Computed values

Formula, Symmetry, Case, Theory, Remark, Electron affinity [eV], experiment
orthorhombic CdMgSSe, Pmn2_1, "(110) slab, film 10.8 angstroms in thickness", hybrid DFT (HSE06), -, 3.67, -
monoclinic Bi2Sb4Se3Te6, Cm, "2D slab, 2 ML", rVV10, doubtful, 4.81, -
K2NaTiOF5, I4mm, "(100) surface, 8.8 Å film", HSE12s, -, 2.09, -
rhombohedral aluminium trichloride, R-3, "2D slab, 1-layer-thick film", HLE17, -, 3.44, -
tetragonal calcium lead telluride (Ca4PbTe5), I4/mmm, "(001) slab, film 15.8 angstroms in thickness", r2SCAN+rVV10, -, 2.88, -
monoclinic rhodium bromide, C2/m, "2D slab, 3 ML", HSE06+D3, -, 4.33, -
monoclinic cesium aluminum selenide (CsAlSe2), C2/c, "(001) slab, film 11.1 angstroms in thickness", DFT (r2SCAN), -, 2.32, -
monoclinic Ag2MgSSe3Si, Cm, "(010) slab, film 16.2 angstroms in thickness", hybrid DFT (HSE06), -, 4.05, -
inverse perovskite Ba3GeO, Pnma, "(001) slab, film 11.2 angstroms in thickness", HISS, -, 1.48, -
CdHgSSe, P3m1, "(11-20) surface, 8.5 Å film", DFT-LDA, -, 4.63, -
BaTiO3, P21/m, "(001) surface, 6.3 Å film", hybrid DFT (HSE06), -, 0.97, BaTiO3 (P4mm): electron affinity 3.82 eV
pyrite-type iron ditelluride, -, "(001) slab, film 12.4 angstroms in thickness", r2SCAN+rVV10, -, 4.51, -